Calculations on Ba1 Li1 O6 Pr1 Te1 in F-43m, No. 216 with LDA+U (remark: doubtful) yield a density of states within about 0.2 eV of the Fermi energy of 0.769 states/eV per atom, a spin polarisation of the electronic states near the Fermi level of 100 % and a largest single-site spin moment (m_max) of 1.980 μB. With WC, we obtain for B2 NiTi in Pm-3m a density of states within about 0.2 eV of the Fermi energy of 1.353 states/eV per atom and a mean Fermi velocity ⟨vF⟩ of 3.484 10⁵ m/s. With PBEsol, we obtain for a sheet of aluminium antimonide (AlSb) (uniaxial ΔL/L0 = +1.5% along the in-plane direction orthogonal to a shortest lattice vector) a density of states within about 0.2 eV of the Fermi energy of 0.484 states/eV per atom and a uniaxial stress as force per unit width (positive for tension) of 0.200 N/m. With r2SCAN, we obtain for TaTi3Si2Ge2 in Pmmm a density of states within about 0.2 eV of the Fermi energy of 0.543 states/eV per atom. Calculations on Pt3Ag in Pm-3m with RPBE (remark: doubtful) yield a density of states within about 0.2 eV of the Fermi energy of 0.882 states/eV per atom. With revTPSS, we obtain for Ba2 Mn1 O6 Ta1 in P4/mmm, No. 123 a density of states within about 0.2 eV of the Fermi energy of 0.072 states/eV per atom, a spin polarisation of the electronic states near the Fermi level of 98.53 % and a largest single-site spin moment (m_max) of 3.729 μB. With PBEsol+SOC, we obtain for La1 Sc3 in Fm-3m, No. 225 a density of states within about 0.2 eV of the Fermi energy of 1.677 states/eV per atom and a mean Fermi velocity ⟨vF⟩ of 2.281 10⁵ m/s. With PBE, we obtain for Hf3 Nb4 in Fmm2, No. 42 (under uniaxial strain of -0.5% in the [010] direction) a density of states within about 0.2 eV of the Fermi energy of 1.546 states/eV per atom, a total energy per atom referenced to zero strain of 0.334 meV atom⁻¹ and a uniaxial stress σ (positive in tension) of -0.588 GPa. Calculations on a sheet of S2 Se2 Sn1 V1 (uniaxial ΔL/L0 = -1.5% along the in-plane direction orthogonal to a shortest lattice vector) with AM05 yield a density of states within about 0.2 eV of the Fermi energy of 0.509 states/eV per atom, a spin polarisation of the electronic states near the Fermi level of 56.06 % and a largest single-site spin moment (m_max) of 0.926 μB. With PBE, we obtain for Cu1 Ga1 Ni1 Pd1 in F-43m, No. 216 (at p = 5 GPa) a density of states within about 0.2 eV of the Fermi energy of 0.530 states/eV per atom and a mean Fermi velocity ⟨vF⟩ of 5.618 10⁵ m/s. Calculations on Co1 Ni2 Ru1 in P-6m2, No. 187 with PBE yield a density of states within about 0.2 eV of the Fermi energy of 1.362 states/eV per atom, a mean Fermi velocity ⟨vF⟩ of 2.525 10⁵ m/s, a spin polarisation of the electronic states near the Fermi level of -34.88 % and a largest single-site spin moment (m_max) of 1.792 μB. With PBE, we obtain for C3 Nb1 Ta1 W1 in P3m1, No. 156 a density of states within about 0.2 eV of the Fermi energy of 0.390 states/eV per atom. Calculations on Cu3Al in P-3m1 (at 2 GPa) with LDA yield a density of states within about 0.2 eV of the Fermi energy of 0.278 states/eV per atom and a mean Fermi velocity ⟨vF⟩ of 7.692 10⁵ m/s. Calculations on Co4 Ta1 W1 in F-43m, No. 216 (in the ferromagnetic phase) with PBE yield a density of states within about 0.2 eV of the Fermi energy of 1.629 states/eV per atom, a spin polarisation of the electronic states near the Fermi level of -17.32 % and a largest single-site spin moment (m_max) of 0.322 μB. Calculations on As2 Cd2 Sc1 Ta1 in F222, No. 22 with LDA yield a density of states within about 0.2 eV of the Fermi energy of 0.748 states/eV per atom. Calculations on N2 Ti1 V1 in P-3m1, No. 164 with LDA yield a density of states within about 0.2 eV of the Fermi energy of 0.791 states/eV per atom, a mean Fermi velocity ⟨vF⟩ of 2.606 10⁵ m/s, a largest single-site spin moment (m_max) of 0.000 μB, a shear modulus (VRH average) of 202.8 GPa, a modulus of elasticity (Hill average) of 504.1 GPa and an elastic stiffness c11 of 536.3 GPa.